Compound	Space group	Theory	Remark	Result
IrYSi3	I4mm	r2SCAN + spin-orbit coupling	The undoped crystal's own electrons and holes change the coefficient by 10 μV/K or more up to 10²¹ per cm³ at 300 K, up to 10²¹ at 600 K and up to 10²¹ at 900 K, and the second set's often at heavier doping and lower temperature too. Those values hang on the overlap, and on giving electrons and holes the same relaxation time. HSE06 gives these bands no gap	undoped conductivity over relaxation time (a, 300 K) 330 ×10¹⁸ per Ω m s; undoped conductivity over relaxation time (a, 600 K) 340 ×10¹⁸ per Ω m s; undoped conductivity over relaxation time (a, 900 K) 340 ×10¹⁸ per Ω m s; undoped conductivity over relaxation time (c, 300 K) 340 ×10¹⁸ per Ω m s; undoped conductivity over relaxation time (c, 600 K) 340 ×10¹⁸ per Ω m s; undoped conductivity over relaxation time (c, 900 K) 340 ×10¹⁸ per Ω m s
CrB-type niobium monoboride	Cmcm	HSE06 + spin-orbit coupling	-	undoped conductivity over relaxation time (300 K) 500 ×10¹⁸ per Ω m s; undoped conductivity over relaxation time (600 K) 490 ×10¹⁸ per Ω m s; undoped conductivity over relaxation time (900 K) 490 ×10¹⁸ per Ω m s
wolframite-type indium vanadate	-	r2SCAN + spin-orbit coupling	-	undoped conductivity over relaxation time (900 K) 4.9e-05 ×10¹⁸ per Ω m s
RhAsS4	C2/m	r2SCAN + spin-orbit coupling	The undoped crystal's own electrons and holes change the coefficient by 10 μV/K or more up to 10¹⁹ per cm³ at 900 K, and the second set's often at heavier doping and lower temperature too. Those values hang on the gap, and on giving electrons and holes the same relaxation time. r2SCAN usually makes a gap too narrow. HSE06 gives these bands a gap of 1.41 eV	undoped conductivity over relaxation time (600 K) 0.0019 ×10¹⁸ per Ω m s; undoped conductivity over relaxation time (900 K) 0.064 ×10¹⁸ per Ω m s
AgBSe2	C2/c	HSE06 + spin-orbit coupling	-	undoped conductivity over relaxation time (900 K) 8e-05 ×10¹⁸ per Ω m s
In4RhCa	Pmma	r2SCAN + spin-orbit coupling	The undoped crystal's own electrons and holes change the coefficient by 10 μV/K or more up to 10²¹ per cm³ at 300 K, up to 10²¹ at 600 K and up to 10²¹ at 900 K, and the second set's often at heavier doping and lower temperature too. Those values, of which some even have their sign reversed, hang on the overlap, and on giving electrons and holes the same relaxation time. HSE06 gives these bands no gap	undoped conductivity over relaxation time (a, 300 K) 160 ×10¹⁸ per Ω m s; undoped conductivity over relaxation time (a, 600 K) 170 ×10¹⁸ per Ω m s; undoped conductivity over relaxation time (a, 900 K) 170 ×10¹⁸ per Ω m s; undoped conductivity over relaxation time (b, 300 K) 390 ×10¹⁸ per Ω m s; undoped conductivity over relaxation time (b, 600 K) 390 ×10¹⁸ per Ω m s; undoped conductivity over relaxation time (b, 900 K) 380 ×10¹⁸ per Ω m s
BiSb3S6	P21/m	HSE06 + spin-orbit coupling	-	undoped conductivity over relaxation time (best conducting, 600 K) 7.7e-05 ×10¹⁸ per Ω m s; undoped conductivity over relaxation time (best conducting, 900 K) 0.0068 ×10¹⁸ per Ω m s; undoped conductivity over relaxation time (second, 600 K) 3.9e-05 ×10¹⁸ per Ω m s; undoped conductivity over relaxation time (second, 900 K) 0.0028 ×10¹⁸ per Ω m s; undoped conductivity over relaxation time (third, 600 K) 1.4e-05 ×10¹⁸ per Ω m s; undoped conductivity over relaxation time (third, 900 K) 0.0012 ×10¹⁸ per Ω m s
L12 LuAl3	Pm-3m	r2SCAN + spin-orbit coupling	The undoped crystal's own electrons and holes change the coefficient by 10 μV/K or more up to 10²¹ per cm³ at 300 K, up to 10²¹ at 600 K and up to 10²¹ at 900 K, and the second set's often at heavier doping and lower temperature too. Those values, of which some even have their sign reversed, hang on the overlap, and on giving electrons and holes the same relaxation time. r2SCAN can close a real gap. HSE06 gives these bands no gap	undoped conductivity over relaxation time (300 K) 780 ×10¹⁸ per Ω m s; undoped conductivity over relaxation time (600 K) 780 ×10¹⁸ per Ω m s; undoped conductivity over relaxation time (900 K) 780 ×10¹⁸ per Ω m s
Ba5As2O2	Ima2	r2SCAN + spin-orbit coupling	-	undoped conductivity over relaxation time (900 K) 0.0014 ×10¹⁸ per Ω m s
Tl6TeO12	R-3	r2SCAN + spin-orbit coupling	The undoped crystal's own electrons and holes change the coefficient by 10 μV/K or more up to 10²⁰ per cm³ at 300 K, up to 10²¹ at 600 K and up to 10²¹ at 900 K, and the second set's often at heavier doping and lower temperature too. Those values, of which some even have their sign reversed, hang on the gap, and on giving electrons and holes the same relaxation time. r2SCAN usually makes a gap too narrow. HSE06 gives these bands a gap of 0.81 eV; The holes are so heavy that they may hop rather than move in bands, which the calculation assumes	undoped conductivity over relaxation time (a, 300 K) 0.76 ×10¹⁸ per Ω m s; undoped conductivity over relaxation time (a, 600 K) 3.7 ×10¹⁸ per Ω m s; undoped conductivity over relaxation time (a, 900 K) 7.6 ×10¹⁸ per Ω m s; undoped conductivity over relaxation time (c, 300 K) 0.89 ×10¹⁸ per Ω m s; undoped conductivity over relaxation time (c, 600 K) 3.7 ×10¹⁸ per Ω m s; undoped conductivity over relaxation time (c, 900 K) 7.4 ×10¹⁸ per Ω m s
ZnCa2N2	I4/mmm	HSE06 + spin-orbit coupling	-	undoped conductivity over relaxation time (900 K) 0.00068 ×10¹⁸ per Ω m s
RhTeCl	C2/m	HSE06 + spin-orbit coupling	-	undoped conductivity over relaxation time (best conducting, 900 K) 0.00095 ×10¹⁸ per Ω m s; undoped conductivity over relaxation time (second, 900 K) 0.00093 ×10¹⁸ per Ω m s; undoped conductivity over relaxation time (third, 900 K) 0.00069 ×10¹⁸ per Ω m s
BaSrMgBi2	Cmc21	r2SCAN + spin-orbit coupling	The undoped crystal's own electrons and holes change the coefficient by 10 μV/K or more up to 10¹⁹ per cm³ at 600 K and up to 10¹⁹ at 900 K, and the second set's often at heavier doping and lower temperature too. Those values, of which some even have their sign reversed, hang on the gap, and on giving electrons and holes the same relaxation time. r2SCAN usually makes a gap too narrow. HSE06 gives these bands a gap of 0.32 eV	undoped conductivity over relaxation time (c, 300 K) 0.0059 ×10¹⁸ per Ω m s; undoped conductivity over relaxation time (c, 600 K) 0.19 ×10¹⁸ per Ω m s; undoped conductivity over relaxation time (c, 900 K) 0.72 ×10¹⁸ per Ω m s
CuCaSb	P63/mmc	HSE06 + spin-orbit coupling	-	undoped conductivity over relaxation time (a, 300 K) 0.43 ×10¹⁸ per Ω m s; undoped conductivity over relaxation time (a, 600 K) 2.9 ×10¹⁸ per Ω m s; undoped conductivity over relaxation time (a, 900 K) 6.6 ×10¹⁸ per Ω m s; undoped conductivity over relaxation time (c, 300 K) 0.11 ×10¹⁸ per Ω m s; undoped conductivity over relaxation time (c, 600 K) 0.85 ×10¹⁸ per Ω m s; undoped conductivity over relaxation time (c, 900 K) 2.2 ×10¹⁸ per Ω m s
tetragonal silver tetraiodomercurate	-	r2SCAN + spin-orbit coupling	-	undoped conductivity over relaxation time (900 K) 0.0011 ×10¹⁸ per Ω m s
Ag3SF	R3	HSE06 + spin-orbit coupling	-	undoped conductivity over relaxation time (a, 900 K) 0.0013 ×10¹⁸ per Ω m s; undoped conductivity over relaxation time (c, 900 K) 0.0014 ×10¹⁸ per Ω m s